DFT results

[r2SCAN meta-GGA] O₅TeTi (space group P2₁/c): electronic dielectric permittivity ε_el (r2SCAN meta-GGA) = 5.09
[r2SCAN meta-GGA] CsLi4BaSrLaAl12N16 (space group I-4): electronic dielectric permittivity ε_el (r2SCAN meta-GGA) = 4.84
[r2SCAN meta-GGA] Co₃Cu₂Hf₃Sb₃Sc₂Sn₂ (space group R3m): electronic dielectric permittivity ε_el (r2SCAN meta-GGA) = 18.34
[r2SCAN meta-GGA] Y2BeAlBO7 (space group P21): electronic dielectric permittivity ε_el (r2SCAN meta-GGA) = 3.38
[r2SCAN meta-GGA] O₆ScTaYb₂ (space group P1̄): electronic dielectric permittivity ε_el (r2SCAN meta-GGA) = 11.50
[r2SCAN meta-GGA] AgInSnSe2S2 (space group Imma): electronic dielectric permittivity ε_el (r2SCAN meta-GGA) = 8.47
[r2SCAN meta-GGA] AsInTeZn (space group Pmn2₁): electronic dielectric permittivity ε_el (r2SCAN meta-GGA) = 9.55
[r2SCAN meta-GGA] Na₂SbScSe₄ (space group R3̄m): electronic dielectric permittivity ε_el (r2SCAN meta-GGA) = 8.54
[r2SCAN meta-GGA] AsBiMgO₆Zn (space group P2₁/m): electronic dielectric permittivity ε_el (r2SCAN meta-GGA) = 3.74
[r2SCAN meta-GGA] AgHfIrS4 (space group Imma): electronic dielectric permittivity ε_el (r2SCAN meta-GGA) = 10.00
[r2SCAN meta-GGA] O₆Ra₂TeZn (space group Fm3̄m): electronic dielectric permittivity ε_el (r2SCAN meta-GGA) = 4.50
[r2SCAN meta-GGA] RuSeTe (space group Pbca): electronic dielectric permittivity ε_el (r2SCAN meta-GGA) = 17.04
[r2SCAN meta-GGA] CaO₈P₂Sn (space group C2/m): electronic dielectric permittivity ε_el (r2SCAN meta-GGA) = 2.83
[r2SCAN meta-GGA] Li₂O₇S₂ (space group Pnma): electronic dielectric permittivity ε_el (r2SCAN meta-GGA) = 2.30
[r2SCAN meta-GGA] GeOsSe (space group Pmn2₁): electronic dielectric permittivity ε_el (r2SCAN meta-GGA) = 17.45
[r2SCAN meta-GGA] BeHgTe₂ (space group I4̄2d): electronic dielectric permittivity ε_el (r2SCAN meta-GGA) = 9.46